Computed values

[PET-OMat-S (machine-learned potential)] tetragonal Al1 Ru2 Ti1(110) (P4/mmm, No. 123), 8.5 Å thin film: surface energy = 2.35 J/m²
[DFT-r2SCAN] tetragonal Ca1 Mg1 Y2(110) (P4/mmm, No. 123), 5.3 Å thin film: ⟨dNN⟩ = 3.378 Å, z_max − z_min of the slab's atomic positions = 3.662 Å, minimum interatomic distance = 3.272 Å
[rev-vdW-DF2] tetragonal Ga2 Hf5 Ru4 Sc1 (I4/mmm, No. 139) (remark: doubtful: it includes the strain energy of another functional's geometry): ΔHf = -0.64 eV per atom
[DFT-r2SCAN] cubic Hg1 Mg3 Se4 (P-43m, No. 215), As_Se center, 1 out of 16: lattice parameter along the a axis = 6.008 Å, ⟨d⟩ from the doped site to its 4 NNs = 2.578 Å, volumetric strain based on volume per atom = 0.269 %
[DFT-r2SCAN] vacancy-ordered double perovskite Rb2PdBr6 (Fm-3m), (110) surface, 7.3 Å film: conduction band minimum below the vacuum level = 5.63 eV
[HSEsol] tetragonal Au1 Ba1 Mg2 Si1(100) (I4mm, No. 107), 6.8 Å thin film: work function = 3.51 eV
[DFT-HSE06] monoclinic Fe10 Si2 Zr1 (C2/m, No. 12), Fe_Si× center, 26-site supercell: DOS within ~0.4 eV of EF = 0.387 states/eV per atom, spin polarization ratio near the Fermi energy = -29.09 %, total magnetic moment per cell = 54.94 μB, maximum spin magnetic moment on a single atom = 3.135 μB
[DFT-r2SCAN] monoclinic Ag1 Au5 Hg1 Pd2 (Cm, No. 8): V/N = 17.3 Å^3/atom
[DFT-PBEsol] monoclinic Cd1 Pb5 S6(010) (C2/m, No. 12), 18.5 Å thin film: conduction band minimum below the vacuum level = 3.95 eV
[rev-vdW-DF2] monoclinic Sb1 Si1 Te3 (Cm, No. 8): V/N = 29.0 Å^3/atom
[DFT-PBEsol] tetragonal Al5 Co2 Ni2 Ru1(110) (P4mm, No. 99), 4.1 Å thin film: ⟨dNN⟩ = 2.443 Å, z_max − z_min of the slab's atomic positions = 2.267 Å, minimum interatomic distance = 2.420 Å
[DFT-HSE06] orthorhombic Hf3 N1 Si1(110) (Cmcm, No. 63), 12.9 Å thin film: work function = 3.66 eV
[DFT-r2SCAN] trigonal Al3 Cu1 Ni1 Pd1 Y3 (P3, No. 143): DOS within ~0.4 eV of EF = 0.646 states/eV per atom
[HISS] tetragonal Hg2 Se3 Te1 Zn2 (P-4m2, No. 115), Se_Te× center, 32-site supercell: calculated gap between the highest occupied and lowest unoccupied levels = 0.807 eV
[N12] triclinic Hf2 S3 Zr4 (P-1, No. 2): V/N = 19.2 Å^3/atom
[HISS] tetragonal Ga1 In1 Te2(101) (I4/mcm, No. 140), 5.2 Å thin film: calculated minimum direct band gap = 0.867 eV